{"compound": "SmAgPb", "space_group": "P63mc", "method": "r²SCAN", "formation energy [eV/atom]": -0.57}
{"compound": "kermesite (Sb2OS2)", "space_group": "P-1", "method": "PBE", "formation energy [eV/atom]": -0.60}
{"compound": "In2AlClF4", "space_group": "P2", "method": "r2SCAN+rVV10", "formation energy [eV/atom]": -2.64}
{"compound": "Ba3Fe2TiO9", "space_group": "P63mc", "method": "r²SCAN", "formation energy [eV/atom]": -2.63}
{"compound": "Y4Ir7Ga6", "space_group": "Im-3m", "method": "PBE", "formation energy [eV/atom]": -0.75}
{"compound": "Li2BaSrBr6", "space_group": "Pm", "method": "BEEF-vdW", "formation energy [eV/atom]": -1.99}
{"compound": "K3Mn2F7", "space_group": "I4/mmm", "method": "r²SCAN", "formation energy [eV/atom]": -2.99}
{"compound": "RaSrTh2O6", "space_group": "Pmn21", "method": "r²SCAN", "formation energy [eV/atom]": -3.58}